{"compound": "Ni3In4", "space_group": "C2/m", "system": "(110) surface, 11.6 Å thick film", "method": "r²SCAN+rVV10", "density of states within about 0.2 eV of the Fermi energy [states/eV per atom]": 0.580}
{"compound": "LaGa4Al", "space_group": "Cmcm", "system": "(110) surface, 12.9 Å thick film", "method": "DFT-PBEsol", "remark": "doubtful", "density of states within about 0.2 eV of the Fermi energy [states/eV per atom]": 0.381}
{"compound": "Mn3Sb2", "space_group": "R-3m", "system": "(10-11) surface, 4.5 Å film", "method": "DFT-r2SCAN", "density of states within about 0.2 eV of the Fermi energy [states/eV per atom]": 0.394, "spin polarisation of the electronic states near the Fermi level [%]": -0.66, "largest single-site spin moment (m_max) [μB]": 4.105}
{"compound": "TiTaWRu", "space_group": "P4mm", "method": "DFT (LDA)", "density of states within about 0.2 eV of the Fermi energy [states/eV per atom]": 0.633, "⟨vF⟩ [10⁵ m/s]": 4.444}